Calculated properties

r²SCAN+rVV10 predicts that a free-standing (010) film of 6 cation layers cut from monoclinic (P21/c) Hf0.5Zr0.5O2 (Hf and Zr in alternate planes, with 1 × (O replaced by 2 F) on each face per 27 Å² cell) (remark: not checked against measurements) has a mean bond length of F bound to 2 cations (at the face with the lower vacuum level) of 2.13 Å, a mean Bader charge of F bound to 2 cations (at the face with the lower vacuum level) of -0.75 e, a mean bond length of O bound to 2 cations (at the face with the lower vacuum level) of 1.97 Å, a mean Bader charge of O bound to 2 cations (at the face with the lower vacuum level) of -1.20 e, a mean bond length of O bound to 3 cations (at the face with the lower vacuum level) of 2.11 Å and a mean Bader charge of O bound to 3 cations (at the face with the lower vacuum level) of -1.31 e.